We ran DFT-r2SCAN on As at the Si position (As_Si) (site 1 of 3) in Mn11Si5 [Pm-3m] (on 1 of 10 sublattice sites) (remark: doubtful: the cells may be in different spin or electronic states, so their differences needn't come from the stated change) and found that its substitution energy is 0.25 eV.

When RbLi2AcBi2 [P-3m1] is calculated with DFT-r2SCAN, the volume is 33.7 Å³ per atom.

When the (101) facet of Nb2Rh [I4/mcm] (slab thickness = 10.0 Å) is calculated with DFT-HSE06, the density of states within about 0.2 eV of the Fermi level is 0.793 states/eV per atom.

When the (100) facet of ScIrGa [Pnma] (slab thickness = 9.5 Å) is calculated with HISS, the calculated band gap is 0.00 eV.

We ran r2SCAN+rVV10 on ordered Cd0.5Zn0.5Se0.75Te0.25 [Pm] (remark: doubtful: it includes the strain energy of another functional's geometry) and found that its formation energy is -0.69 eV per atom.

When Sr2Bi3 [Immm] is calculated with PET-MAD-S 1.6 (machine-learned potential), the lowest optical phonon at the zone centre (negative if imaginary) is 40.44 cm⁻¹.

When ZrTiN [C2/m] is calculated with DFT-PBEsol, the density of states within about 0.2 eV of the Fermi level is 0.759 states/eV per atom.

We ran SG4 on As at the Al position (As_Al) in Ti4AlN3 [P6_3/mmc] (doped with 25% arsenic) and found that its calculated gap between filled and empty levels is 0.000 eV.

When the (001) surface of CdHfF6 [Fm-3m] (12.6 Å film) is calculated with DFT-HSE06, the electron affinity is 3.77 eV.

We ran DFT-HSE06 on MnIrCoAl [F-43m] and found that its calculated band gap is 0.00 eV.

When a neutral Se antisite on the S site (Se_S) in HgZn2SSe2 [I-4m2] (30-atom host supercell, chemical potentials taken from the elemental phases) is calculated with DFT-PBEsol, the formation energy is 0.23 eV.

We ran DFT-HSE06 on Fe4Pt3Pd2 [C2/m] (remark: doubtful: it includes the strain energy of another functional's geometry) and found that its formation energy is -0.46 eV per atom.

We ran DFT-HSE06 on RhCuAl2 [Fm-3m] and found that its density of states within about 0.4 eV of the Fermi level is 0.306 states/eV per atom.

We ran DFT-PBEsol on the (100) surface of WCo2Ni [I-4m2] (3.5 Å film) (remark: doubtful: this method may have relaxed the cell to another structure than the given one) and found that its magnetic moment is 0.45 μB per atom.

When a (110) slab of ordered Hf0.5Zr0.5Ag (ca. 7 Å thick, outermost zirconium exchanged for niobium) is calculated with DFT-PBEsol, the density of states within about 0.2 eV of the Fermi level is 0.821 states/eV per atom.

When InGeTe3 [P-31m] is calculated with HISS, the electron effective mass is 0.37 electron masses.

We ran vdW-DF3-opt2 on As at the Si position (As_Si) (3-fold site) in Hf3Ni2Si4 [C2/m] (on 1 of 12 sublattice sites) and found that its density of states within about 0.4 eV of the Fermi level is 0.388 states/eV per atom.

We ran DFT-PBEsol on the (010) facet of Ag3AuS2 [Ibam] (slab thickness = 6.3 Å) and found that its ionization energy is 5.15 eV.

When a neutral Ga antisite on the In site (Ga_In) (site 3 of 3) in ordered In0.375Ga0.625As [Pm] (32-atom simulation cell) is calculated with DFT-r2SCAN, the calculated widest gap near the Fermi level is 0.303 eV and the calculated gap between filled and empty levels is 0.303 eV.

When Sn at the P position (Sn_P) (site 2 of 5) in Ga5AlP5Sb [Pmm2] (on 1 of 20 sublattice sites) is calculated with DFT-PBEsol (remark: doubtful), the net spin moment of the cell is 0.182 μB and the largest spin moment on one atom is 0.020 μB.

We ran DFT-PBEsol on the (110) facet of ZrNb3C2N2 [P4/mmm] (slab thickness = 6.7 Å) and found that its work function is 3.28 eV.

We ran AM05 on AuAgPd2In2 [Cm] and found that its density of states within about 0.4 eV of the Fermi level is 0.351 states/eV per atom.

We ran DFT-PBEsol on Fe6GaSi [P4/mmm] and found that its density of states within about 0.4 eV of the Fermi level is 0.951 states/eV per atom, its spin polarisation near the Fermi level is -3.52 % and its largest spin moment on one atom is 2.541 μB.

We ran PET-MAD-S 1.6 (machine-learned potential) on Mg3Sc4Al [P4/mmm] and found that its formation energy is -0.17 eV per atom.